| compound | system | method | remark | result |
|---|---|---|---|---|
| a Si dangling bond (backed by two Si and one O) with added O near the interface of Al2O3 on Si(001) | 0.6 Å into the Si from interface 2, the lower (001) face of Si against Al2O3 | HSE06 | one site in one model; the site was built around H, so may be tight; a lower structure may be missing; the passivant also bonds to other atoms; not checked against measurements | passivation energy relative to O₂ molecules (negative if exothermic) with the Fermi level at Si midgap -4.81 eV; passivation energy using H₂O, liberating H₂, negative when exothermic, with E_F at gap centre of Si -2.20 eV |
| an As dangling bond (backed by one As, one Ga and one In) with added O near the interface of Al2O3 on As-terminated In0.5Ga0.5As(001) | 0.9 Å into the In0.5Ga0.5As from interface 1, the upper As-terminated (001) face of In0.5Ga0.5As against Al2O3 | HISS | one site in one model; the site was built around H, so may be tight; a lower structure may be missing; the passivant also bonds to other atoms; not checked against measurements | defect passivation energy with a reservoir of O₂ molecules and a mid-gap Fermi level in In₀.₅Ga₀.₅As (negative for an exothermic reaction) -2.91 eV; passivation reaction energy (negative if exothermic) from H2O, releasing H2 (Fermi level at mid-gap of In0.5Ga0.5As) -0.15 eV |
| near-interface Si DB (three Si back bonds) with extra O in HfSiO₄/Si(001) | 0.6 Å inside the Si from interface 2, where its bottom (001) surface meets HfSiO₄ | r2SCAN | one site in one model; the site was built around H, so may be tight; a lower structure may be missing; the passivant also bonds to other atoms; includes a wider rearrangement of the stack; not checked against measurements | passivation energy relative to O₂ molecules (negative if exothermic) with the Fermi level at Si midgap -3.04 eV; passivation energy using H₂O, liberating H₂, negative when exothermic, with E_F at gap centre of Si -0.55 eV |